DFT results

* W₂C (tungsten semicarbide) (P3̄1m), beryllium diffusion via vacancies, substitutional on the W site, paired with a W vacancy, chemical potentials limited by the elemental phases or spontaneous vacancy formation, competing compounds neglected: PBEsol on r2SCAN geometries (remark: the same calculation in r2SCAN missed its lab check; diffusion in real samples may be far faster) Q with thermal equilibrium vacancies (W-rich limit) 4.27 eV, Q with thermal equilibrium vacancies (C-rich limit) 4.16 eV
* reaction Ni(CH2CHCH2)(Cp)* → Ni(CH2CHCH2)* + (Cp)* on Ni/Si-terminated NiSi(111) precovered with 2.6 N(CH3)2 per nm², 1.16 nm² of surface per periodic cell: harmonic transition-state theory on r2SCAN+rVV10//rev-vdW-DF2 (remark: the same calculation in rev-vdW-DF2 missed its lab check on clean surfaces' barriers; the layer rearranges into a higher form than its reference, and a lower one may exist; the barrier may be too high, as the path starts above the reactants' lowest state; may be too fast, as any rise to the separated fragments isn't counted) log₁₀ of the forward rate constant kf (s⁻¹) at 200 °C 3.5, log₁₀ of the forward rate constant kf (s⁻¹) at 300 °C 5.1, log₁₀ of the forward rate constant kf (s⁻¹) at 400 °C 6.3
* a-In–Ga–Zn–O with cation ratio In:Ga:Zn = 1:2:1, 36 Ga atoms, undefected host, quenched structure no. 8: LAK on r2SCAN geometries (remark: such values missed their lab check; a learned potential made the glass) all-site mean magnitude of C_Q (eQV_zz/h) for ⁷¹Ga 14.4 MHz, average absolute ⁷¹Ga NQCC (C_Q) across the 18 sites bonded to 4 O atoms 14.6 MHz, average absolute ⁷¹Ga NQCC (C_Q) across the 16 sites bonded to 5 O atoms 14.0 MHz
* SiO₂-on-GaN heterostructure with (11̄00) substrate orientation, Ga atom (bonded to 3 N at 1.99 to 2.02 Å; 0.0 Å from the defect's centre; 0.6 Å into the GaN from the interface) at a Ga dangling bond (backed by three N) (charge 0; spin moment 1 μB; 0.6 Å into the GaN from the interface) in a stack: HSE06 ΔSCF (remark: atoms' shifts narrowly missed their lab check; one small model of the interface; the mean of any spin-split line) Ga 2p core-level shift relative to the same atom in the defect-free structure 0.18 eV
* rutile stannic oxide (P4₂/mnm), molybdenum substitutional on tin, total magnetization (μB): 1 for q = +1, 2 for q = 0: r²SCAN (remark: one charge would lose its carrier to a band; such values missed their lab check) E_rel (q = +1, from the q = 0 geometry) 0.75 eV, Huang–Rhys factor in charge state +1, starting from the geometry of charge state 0 11, energy of the effective phonon mode at charge +1, 1D configuration coordinate for the +1/0 transition 61 meV, energy of the effective phonon mode at charge 0, 1D configuration coordinate for the +1/0 transition 59 meV, free-to-bound emission linewidth at 0 K (hole capture in charge state 0) 0.53 eV
* MgO(111) bearing 13.1 bridging OH per nm², band of the bend of OH bonded to Hf and three Mg (one mode per cell) at the reacting site after the step O-H* + Hf(NMe2)4 → O-Hf(NMe2)3* + HNMe2, cell covering 0.9 square nanometres: GGA-PBEsol (remark: not checked against measurements; the product may have lower forms; rough, from few k-points) in-plane IR intensity per cell (x + y) 120 km/mol
* the aqueous cleavage of the Si-O bond of Si(CH3)F2-OSiH3 (a cluster model of a low-k organosilicate) by OH⁻, 3 further explicit waters, etchant at 1 mol/L, associative path: PBE0-D3(BJ)/SMD//B3LYP-D4 (remark: this method missed its lab check) activation free energy at 25 °C (largest rise from the reactants or any earlier minimum) 43.3 kJ mol⁻¹, log10(k_Eyring/s⁻¹) per bond at 25 °C with 1 mol/L etchant 5.2
* GaAs (gallium(III) arsenide) (F4̄3m), B dopant on the Ga sublattice at the As-core Lomer dislocation (pure edge), Burgers vector 1/2⟨110⟩, line along ⟨110⟩, glide plane (001), core structure: 5/7 ring, one defect per 16.0 Å of line: HSE06 on r2SCAN geometries (remark: the same calculation in r2SCAN missed its lab check in Si; the crystal between the cell's cores is strongly sheared) binding energy to the dislocation (positive = attractive) at a Fermi level 0.28 eV above the VBM 1.02 eV, binding energy to the dislocation (positive = attractive) at a Fermi level 0.69 eV above the VBM 1.02 eV
* NO on Ru(0001) with 1.3 cod nm⁻² preadsorbed, 1.59 nm² cell, cod: 1,5-cyclooctadiene: rev-vdW-DF2 q_ads (Bader) -0.75 e, adsorption-induced work function shift Δφ 0.16 eV, largest harmonic frequency of the adsorbed species 1340 cm-1
* the gas-phase abstraction Ru(acac)3 + OH → Ru(CH3C(O)CHC(CH2)O)(acac)2 + H2O, acac: acetylacetonate: transition-state theory with Eckart tunneling on r2SCAN-D4//ωB97X-D3(BJ) (remark: not checked against measurements; overstated, as the saddle lies below the reactants) log₁₀[k∞(100 °C)/(cm³ molec⁻¹ s⁻¹)] -9.3, log₁₀[k∞(200 °C)/(cm³ molec⁻¹ s⁻¹)] -9.3, log₁₀[k∞(300 °C)/(cm³ molec⁻¹ s⁻¹)] -9.7, log₁₀[k∞(400 °C)/(cm³ molec⁻¹ s⁻¹)] -10.1
* uncovered (111) face of aluminum, C atom (bonded to 3 H and C; one of 2 alike) of intact adsorbed iPrOH, coverage = 0.91/nm2: r2SCAN ΔSCF on r2SCAN+rVV10 geometries (remark: not checked against measurements) initial-state part of the C 1s shift (relative to C bonded to 3 H and C in gaseous iPrOH, a mean over 2 such atoms, after adding the adsorbate-free surface's work function) 1.32 eV
* amorphous Al₂O₃/amorphous InGaZnO₄ heterostructure, Zn atom (bonded to 4 O at 1.94 to 2.04 Å; 3.0 Å from the defect's centre; 6.7 Å into the amorphous InGaZnO4 from the other interface) at an O vacancy with added 2 H (charge +4; 6.3 Å into the amorphous InGaZnO4 from the interface) in a stack: HSE06 ΔSCF (remark: atoms' shifts narrowly missed their lab check; one small model of the interface; includes a wider rearrangement of the stack; an unsure alignment; the passivant doesn't stay bonded at the defect) Zn 2p chemical shift from the average binding energy in the bulk-like region of the amorphous InGaZnO₄ in the absence of the defect 1.18 eV